First-principles data

crystal, case, theory, remark, "ΔE_B(O 1s, initial state) with respect to the pristine-film O average [eV]", "initial-state contribution to the O 1s binding energy shift, referenced to the same atom with no defect present [eV]"
a-InGaZnO₄ model prepared by cooling at 270 K/ps, "O atom (bonded to 1 In, 1 Ga and 2 Zn; 3.43 Å from the defect) at interstitial H (charge +1; as a hydroxyl; nearest metals Ga at 2.4 Å, Zn at 2.4 Å, Zn at 2.6 Å, Zn at 2.9 Å and Zn at 3.2 Å)", r2SCAN, "not checked against measurements; a learned potential made the glass; without the cell's charged background, about 0.2 eV higher per unit of positive charge; with the core hole its sign may differ", 0.21, 0.05